{"formula": "amorphous InGaZnO4 (cooled at 3 K/ps)", "case": "Zn atom (bonded to 5 O; 3.16 Å from the defect) at an O vacancy holding one H (charge +1; as H on metal; the missing O was bonded to 1 In, 1 Ga and 1 Zn; nearest metals In at 1.7 Å, Ga at 2.1 Å, Zn at 2.2 Å, Zn at 2.8 Å and Ga at 3.0 Å)", "xc": "HSE06 on r²SCAN geometries", "remark": "such values missed their lab check; a learned potential made the glass", "quadrupole coupling C_Q of ⁶⁷Zn [MHz]": 21.8}